DFT results

Task: estimate the HSE06 (relaxed in HSE06) result for interstitial O in amorphous InGaZnO4 of low density (5.53 g/cm³) (at a site where it rests at charge 0 as a peroxide ion, with O bonded to Zn at 2.00 Å, Ga at 2.05 Å, In at 2.38 Å, and O bonded to Zn at 1.97 Å, Zn at 2.11 Å, Fermi level at the conduction band minimum, against ½O2) (remark: a learned potential made the glass; not checked against measurements, and a related check on crystals missed; one site in one model; includes a lasting rearrangement of the glass).
Answer: E^f (q = -1) -0.11 eV

Q: What does PBEsol (partly with r²SCAN force constants) + T-matrix and Boltzmann transport give for Fe replacing Si in 4H-silicon carbide (No. 186) (hexagonal Si position in the 4H lattice, charge q = +2, 2 unpaired e⁻, free-carrier scattering omitted, defects at 1E20/cm3, directional avg.) (remark: the same calculation in r2SCAN missed its lab check on dopants that give free carriers; the defect's scattering is probably a little low; leaves out scattering by the defect's spin or reorientation; from a small supercell, whose images affect the defect strongly; sensitive to a small gap between the defect's levels)?
A: The lattice thermal conductivity κ_L at 200 K is 391 W/(m K), the lattice thermal conductivity κ_L at 400 K is 157 W/(m K) and the lattice thermal conductivity κ_L at 600 K is 104 W/(m K).

Task: estimate the r²SCAN+rVV10 result for the reaction O(surface) + Cl2(g) → 2 Cl(surface) + 1/2 O2(g) on initially clean (111) surface of Cu2O after 0.8 O per nm² have each been replaced by 2 Cl (1.24 nm² surface cell) (remark: not checked against measurements; a rebuilt layer, which a real surface needn't reach; its electronic state is in doubt).
Answer: integral reaction energy at this coverage, averaged from zero coverage -2.66 eV

Task: estimate the HSE06 on r²SCAN+rVV10 geometries result for the Al2O3 analogue of monolayer α-In2Se3 (fixed-lattice uniform reversal) (remark: not checked against measurements; not at this method's own saddle).
Answer: switching barrier 91.26 meV per 5-atom cell